Computed values

tetragonal Cr₄Mn₆AlIn (No. 123), (1+1) SL
functional: r²SCAN
DOS near E_F (about ±0.4 eV): 0.725 states/eV per atom

TiNbMoRu4Ag (P4/mmm), 1 + 1 superlattice
functional: r²SCAN
DOS near E_F (about ±0.4 eV): 0.497 states/eV per atom

tetragonal CoRu₂Sb (No. 123)
functional: HSE06
remark: not the ground state
DOS near E_F (about ±0.4 eV): 0.254 states/eV per atom
spin polarization near E_F: -17.41 %
largest local magnetic moment (spin contribution): 2.386 Bohr magnetons

tetragonal Rh₆CoNi (No. 123), (1+1) SL
functional: TM
DOS near E_F (about ±0.4 eV): 1.320 states/eV per atom
spin polarization near E_F: -4.37 %
largest local magnetic moment (spin contribution): 1.939 Bohr magnetons

HfNbS2Te2 (P3m1)
functional: LAK
DOS near E_F (about ±0.4 eV): 0.451 states/eV per atom

monoclinic Sc₄Fe₄Si₃Ge (No. 6)
functional: BEEF-vdW
DOS near E_F (about ±0.4 eV): 1.037 states/eV per atom

LaRh2Si2O (I4/mmm)
functional: AM05
DOS near E_F (about ±0.4 eV): 0.417 states/eV per atom

AlInB4 (Pmma), 2 + 2 superlattice
functional: PBEsol
DOS near E_F (about ±0.4 eV): 0.164 states/eV per atom
Hill-averaged shear modulus G_H: 78.44 GPa
isotropic Young's modulus in the Voigt–Reuss–Hill (VRH) scheme: 203.2 GPa
Poisson's ratio ν_H in the Hill approximation: 0.295
isotropic aggregate V_P: 7.249 km/s
polycrystalline shear wave velocity: 3.905 km/s